rhombohedral PbZnO3 (space group #148)
functional: HSE06
energy relative to the ordered R3c structure: 26.15 meV/atom